First-principles data

Calculations on SnSiO₄ (space group P312, no. 149) (P312 order with 88% unlike pairs) with HSE06 hybrid DFT yield an energy relative to the P63 order of -0.889 meV/atom.